ZrHCl2 [Cmcm]
functional: r2SCAN+rVV10
density: 2.97 g/cm³
energy above competing phases: 241 meV/atom
cohesive energy: 4.07 eV/atom
states at Fermi level: 0.38 per eV per atom

LiLaPo2 [R-3m]
functional: r2SCAN+rVV10
density: 6.99 g/cm³
energy above competing phases: 15 meV/atom
cohesive energy: 4.01 eV/atom

Bi2Sn2Te5 (bismuth tin telluride) [P-3m1]
functional: r2SCAN+rVV10
density: 7.11 g/cm³
energy above competing phases: 3 meV/atom
cohesive energy: 3.00 eV/atom

PrPt4B (praseodymium platinum boride) [P6/mmm]
functional: GGA-PBEsol
density: 15.86 g/cm³
states at Fermi level: 0.32 per eV per atom

AlOsC5N5 [Imm2]
functional: r2SCAN+rVV10
density: 2.53 g/cm³
energy above competing phases: 210 meV/atom
cohesive energy: 6.32 eV/atom

AsTeI [P3m1]
functional: optB86b-vdW
density: 5.76 g/cm³
energy above competing phases: -37 meV/atom

InCuSiTe4 [I-4]
functional: r2SCAN+rVV10
density: 5.67 g/cm³
cohesive energy: 3.31 eV/atom

Rh-Pd-Be compound RhPdBe2 [Cmcm]
functional: r²SCAN
density: 8.75 g/cm³
energy above competing phases: -13 meV/atom
cohesive energy: 4.96 eV/atom
states at Fermi level: 0.23 per eV per atom

BeTh2SiB2 [Imm2]
functional: r²SCAN
density: 8.82 g/cm³
cohesive energy: 5.94 eV/atom
states at Fermi level: 0.149 per eV per atom

ZrRhSb (zirconium rhodium antimonide) [P6_3mc]
functional: r²SCAN
density: 8.78 g/cm³
cohesive energy: 5.49 eV/atom
states at Fermi level: 0.097 per eV per atom

KAu3S2 (potassium gold sulfide) [P6_3/mmc]
functional: r²SCAN
density: 5.80 g/cm³
energy above competing phases: 93 meV/atom
cohesive energy: 3.25 eV/atom

NbSe2 [Fd-3m]
functional: r²SCAN
density: 6.15 g/cm³
energy above competing phases: 98 meV/atom
cohesive energy: 4.74 eV/atom
states at Fermi level: 0.58 per eV per atom
observed: NbSe2 (P63/mmc): density = 6.25 g/cm³

Li5Nd9Ti16O48 [Pm]
functional: r²SCAN
density: 5.26 g/cm³
energy above competing phases: 24 meV/atom

Sr-Mg-In compound SrMgIn [Pnma]
functional: r²SCAN
density: 4.11 g/cm³
energy above competing phases: 9 meV/atom
cohesive energy: 2.39 eV/atom
states at Fermi level: 0.70 per eV per atom

Na2LiPr3Cl12 [P1]
functional: r2SCAN+rVV10
density: 3.60 g/cm³
energy above competing phases: 29 meV/atom

zincblende CdTe
functional: vdW-DF3-opt2
density: 5.69 g/cm³
energy above competing phases: -232 meV/atom
observed: density = 5.85 g/cm³ (300 K)

ScTeBr [Pmmn]
functional: r2SCAN+rVV10
density: 4.61 g/cm³
energy above competing phases: 23 meV/atom
cohesive energy: 4.38 eV/atom

In2UO6 (indium uranium oxide) [P-31m]
functional: r²SCAN
density: 7.93 g/cm³
cohesive energy: 5.46 eV/atom

BPS4 [I222]
functional: r²SCAN
density: 1.98 g/cm³
cohesive energy: 3.93 eV/atom
observed: density = 2.12 g/cm³ (α, orthorhombic, calculated from measured lattice parameters, X-ray)

Li-Ba-Y-Pb compound LiBa2YPb2 [P-4m2]
functional: GGA-PBE
density: 6.00 g/cm³
energy above competing phases: 8 meV/atom
cohesive energy: 3.12 eV/atom
states at Fermi level: 0.02 per eV per atom

HgLiB3O6 [P2_1/c]
functional: r²SCAN
density: 4.57 g/cm³
energy above competing phases: 35 meV/atom
cohesive energy: 5.59 eV/atom

ThC4 (thorium carbide) [C2/m]
functional: r²SCAN
density: 7.67 g/cm³
energy above competing phases: 101 meV/atom
cohesive energy: 7.41 eV/atom
states at Fermi level: 0.21 per eV per atom

CaZn3O4 (calcium zinc oxide) [Pm]
functional: r²SCAN
density: 4.79 g/cm³
energy above competing phases: 85 meV/atom
cohesive energy: 4.18 eV/atom

double perovskite BiNaCs2Cl6
functional: r²SCAN
density: 3.67 g/cm³
energy above competing phases: -11 meV/atom
cohesive energy: 3.13 eV/atom

KBaAs [P63/mmc]
functional: r2SCAN+rVV10
density: 4.25 g/cm³
cohesive energy: 3.09 eV/atom

Yb-Ag compound YbAg5 [P6/mmm]
functional: r²SCAN
density: 9.60 g/cm³
energy above competing phases: 31 meV/atom
cohesive energy: 2.87 eV/atom
states at Fermi level: 0.48 per eV per atom

TlGeBr3 [R3c]
functional: r²SCAN
density: 4.79 g/cm³
energy above competing phases: 19 meV/atom
cohesive energy: 2.74 eV/atom

SrGe2S5 [Fd-3m]
functional: r2SCAN+rVV10
density: 3.31 g/cm³
energy above competing phases: 4 meV/atom
cohesive energy: 4.13 eV/atom

Hf-Tc-Ga compound HfTc4Ga [Cmmm]
functional: r²SCAN
density: 11.75 g/cm³
energy above competing phases: -27 meV/atom
cohesive energy: 6.06 eV/atom
states at Fermi level: 0.37 per eV per atom

GaCsSCl2 [Immm]
functional: r²SCAN
density: 3.00 g/cm³
cohesive energy: 3.39 eV/atom

Sr2Mg3Al [P63/mmc]
functional: r²SCAN
density: 2.64 g/cm³
energy above competing phases: 9 meV/atom
cohesive energy: 2.20 eV/atom
states at Fermi level: 0.45 per eV per atom

CsScI4 (cesium scandium iodide) [I-4]
functional: r2SCAN+rVV10
density: 4.15 g/cm³
cohesive energy: 3.29 eV/atom